DFT results

crystal	space group	theory	refractive index at 589 nm (at 26° from b)	refractive index at 589 nm (at 30° from a)	refractive index at 589 nm (at 53° from c)
triclinic C17H20O2	P-1	r²SCAN+rVV10 shifted to the HSE06 gap	1.59	1.81	2.08